Simulation summary

[HSE] tetragonal HfCa2S4 (I4/mmm): density = 3.774 g/cm³, mean distance to the nearest neighbour = 2.520 Å, lattice constant a = 4.871 Å, lattice constant c = 14.35 Å, mean distance from the Ca site to its 9 nearest neighbours = 3.246 Å
[r²SCAN] SrCuInSe3 (P21/m): density = 5.645 g/cm³, mean distance to the nearest neighbour = 2.656 Å, lattice constant a = 8.466 Å, lattice constant b = 4.080 Å, lattice constant c = 8.821 Å, β of the conventional cell = 103.8 °